| compound | system | functional | remark | principal ²⁹Si hyperfine value (smallest in size) [MHz] | principal ²⁹Si hyperfine value (middle in size) [MHz] | principal ²⁹Si hyperfine value (largest in size) [MHz] |
|---|---|---|---|---|---|---|
| 4H-SiC | Ti interstitial, 4H polytype, charge +1, spin 3/2, about C3v symmetry, nucleus: Si with 4 C at 1.86 to 1.97 Å and 1 Ti at 2.47 Å, 2.47 Å from the atom with the most spin, mean of 3 alike | HSE | the isotropic part lacks core polarization | 8.74 | 9.34 | 10.1 |